Simulation summary

Task: estimate the r²SCAN+rVV10 result for the reaction SiH4(g) + Cl* → H* + SiH3Cl(g) (exchange with a surface group; the two bonds swap partners) at a surface Si atom on Cl/Si(001)-(2×1) (slab model with a 2.36 nm² lateral cell).
Answer: length of the new H-Si bond in the product 1.49 Å

Q: What does r²SCAN+rVV10 give for the reaction SiH4 → SiH3* + H* on dehydrated a-SiO2 (1.4 free OH nm⁻², strained and exposed Si) (1.45 nm² of surface per supercell) (remark: one patch of a glass that a learned potential made; the slab has a lower form)?
A: The length of the new H-Si bond in the product is 1.46 Å and the length of the new Si-O bond in the product is 1.64 Å.